{"compound": "Ga vacancy near the interface of Al2O3 on GaN(0001)", "system": "3.4-Å depth in GaN relative to interface 1, (0001) (Ga-polar) GaN face adjoining Al₂O₃, bonded to 4 N atoms", "method": "HSE06", "remark": "one site in one model; the defect moves or rebonds away from this site; includes a wider rearrangement of the stack; not converged with the cell's size; this method missed its lab check", "vertical level above valence band of GaN (charge +3 to +2) [eV]": 2.20, "relaxation energy after the vertical transition (charge +3 to +2) [eV]": 0.84, "vertical level above valence band of GaN (charge +2 to +3) [eV]": 0.50, "relaxation energy after the vertical transition (charge +2 to +3) [eV]": 0.86, "mass-weighted displacement ΔQ between the charge states (+3/+2) [amu^½ Å]": 1.8}
{"compound": "vacant N site close to the coherent, pseudomorphic Al₀.₂₅Ga₀.₇₅N/GaN(0001) interface", "system": "4.2 Å deep in GaN from interface 1, the Ga-polar (0001) face of GaN in contact with Al₀.₂₅Ga₀.₇₅N, 4-fold Ga coordinated", "method": "HSE06", "remark": "one site in one model; a metastable level; this method missed its lab check", "vertical level above valence band of GaN (charge +3 to +2) [eV]": 1.47, "relaxation energy after the vertical transition (charge +3 to +2) [eV]": 0.95, "vertical level above valence band of GaN (charge +2 to +3) [eV]": -0.33, "relaxation energy after the vertical transition (charge +2 to +3) [eV]": 0.85, "mass-weighted displacement ΔQ between the charge states (+3/+2) [amu^½ Å]": 4.0}
{"compound": "V_O near the SiO₂/GaN(11̄00) interface", "system": "distance to interface 2 = 2.2 Å, in a-SiO₂, Si coordination number 2", "method": "HSE06", "remark": "one site in one model; a metastable level; this method missed its lab check", "vertical level above valence band of GaN (charge +2 to +1) [eV]": 3.14, "relaxation energy after the vertical transition (charge +2 to +1) [eV]": 2.19, "mass-weighted displacement ΔQ between the charge states (+2/+1) [amu^½ Å]": 4.3}
{"compound": "interstitial H near the interface of Si₃N₄ on the polar faces of GaN", "system": "0.0 Å into the amorphous Si3N4 from interface 2, the N face, (000-1), of GaN against Si3N4, bonded to 1 N at charge +1, bonded to 1 N at charge -1", "method": "HSE06", "remark": "one site in one model; one charge is only metastable; the defect moves or rebonds away from this site; the H stays a proton, with its electrons on the stack's own atoms; this method missed its lab check; includes rebonding", "vertical level above valence band of GaN (charge 0 to +1) [eV]": 1.48, "relaxation energy after the vertical transition (charge 0 to +1) [eV]": 1.77, "mass-weighted displacement ΔQ between the charge states (+1/0) [amu^½ Å]": 3.6}